Calculated properties

[r²SCAN ΔSCF on r²SCAN+rVV10 geometries] bare, unpassivated (001) surface of the monoclinic polymorph of ZrO2, surface Zr atom (bonded to 5 O, and to S of the adsorbate; 0.8 Å below the adsorbate-free surface's top heavy atom) beside reacted EtSH (split into C2H5S (on Zr) and H (on O)), adsorbed at an areal density of 0.93/nm² (remark: its lab check passed, but had no case like this; the surface is metastable, as it has a lower form; other products may be lower; less sure for a transition metal in a compound): core-level Zr 3d5/2 binding-energy shift (relative to the substrate's own line) = -0.22 eV, initial-state part of the Zr 3d5/2 shift (relative to the substrate's own line) = -0.19 eV, final-state (screening) part of the Zr 3d5/2 shift (relative to the substrate's own line) = -0.03 eV